Simulation summary

PBEsol run on Ga1 Hf3 Mn1 Sb2 Zr2 [#38] finished: average distance between Mn and its 11 nearest neighbours = 3.096 Å